r²SCAN predicts that Sr7EuMg8O16 [Pm] (remark: the magnetic order is undecided) has a maximum local magnetic moment of 6.69 μB, a saturation magnetic polarisation J$_s$ of 0.19 T and an energy by which FM order is favored over the best competing order of 0.0 meV per magnetic atom.
r²SCAN gives Rh3Ta4O12 [Immm] a shear modulus of elasticity of 63 GPa and a Young's modulus (Y) of 175 GPa.